With DFT-r2SCAN, we obtain for Ir2 Ni1 (Immm, No. 71) an average vacancy-set energy of 1.65 eV.

Calculations on Dy3OsSi3 (C2/m) with DFT-r2SCAN yield an average vacancy-set energy of 2.02 eV.

Calculations on MgCu2Ga3 (P4mm) with DFT-r2SCAN yield an average vacancy-set energy of 0.60 eV.

Calculations on FePd7 (I4/mmm) with DFT-r2SCAN yield an average vacancy-set energy of 1.25 eV.

With DFT-r2SCAN, we obtain for Al1 Co5 Fe2 (Pbam, No. 55) an average vacancy-set energy of 1.43 eV.

With DFT-r2SCAN, we obtain for Li1 Ni1 Sb2 (P-3m1, No. 164) an average vacancy-set energy of 1.00 eV.

Calculations on Ag4 Al1 Cd3 (P4/mmm, No. 123) with DFT-r2SCAN yield an average vacancy-set energy of 0.19 eV.

With DFT-r2SCAN, we obtain for TiRh4In3 (I4/mmm) an average vacancy-set energy of 1.24 eV.

Calculations on Ti10Ga3Sb3 (P-62m) with DFT-r2SCAN yield an average vacancy-set energy of 1.78 eV.

Calculations on VCo (Pm-3m) with DFT-r2SCAN yield an average vacancy-set energy of 2.49 eV.

With DFT-r2SCAN, we obtain for CaNi2Cu3 (P6/mmm) an average vacancy-set energy of 1.47 eV.

With DFT-r2SCAN, we obtain for Co1 Fe14 Tc1 (Cmmm, No. 65) an average vacancy-set energy of 1.42 eV.

With DFT-r2SCAN, we obtain for Ba1 Ge3 Mg4 (P4/mmm, No. 123) an average vacancy-set energy of 1.39 eV.

With DFT-r2SCAN, we obtain for Cu1 Pt2 Ta1 (Pmmn, No. 59) an average vacancy-set energy of 1.66 eV.

With DFT-r2SCAN, we obtain for Ca2 Rh2 Zn1 (Immm, No. 71) an average vacancy-set energy of 1.53 eV.

With DFT-r2SCAN, we obtain for Ba1 Ge2 In2 (P-3m1, No. 164) an average vacancy-set energy of 1.54 eV.

Calculations on Cu4 Sn1 (I4/m, No. 87) with DFT-r2SCAN yield an average vacancy-set energy of 0.55 eV.

With DFT-r2SCAN, we obtain for hexagonal Mn3Ge an average vacancy-set energy of 0.82 eV.

With DFT-r2SCAN, we obtain for Cu1 Fe2 Ni9 (P4/mmm, No. 123) an average vacancy-set energy of 1.66 eV.

Calculations on Ba11 Sb10 (Immm, No. 71) with r²SCAN+rVV10 yield an average vacancy-set energy of 0.86 eV.

Calculations on Ga1 Sr3 Zn2 (C2/c, No. 15) with DFT-r2SCAN yield an average vacancy-set energy of 1.11 eV.

With DFT-PBEsol, we obtain for Fe5 Pd7 (P4/mmm, No. 123) an average vacancy-set energy of 1.49 eV.

Calculations on Pt with DFT-r2SCAN yield an average vacancy-set energy of 0.56 eV.

With DFT-r2SCAN, we obtain for Cd4 Dy1 (Imma, No. 74) an average vacancy-set energy of 0.79 eV.